We ran DFT-PBEsol on P_Si at the CSL interface between B20-type CoSi(001) and WC-type TaN(0001) with Ta termination of the TaN (one solute atom per 1.54 nm², matched at 8:21 surface cells, rotated by 0°, TaN strained by -0.5% and -1.5%) (remark: not checked against measurements; an idealized interface, with no sites tried inside the TaN; the interface was relaxed in a higher electronic state) and found that its E_seg at the most stable segregation site, relative to a substitutional site in bulk CoSi (negative if bound) is -0.86 eV.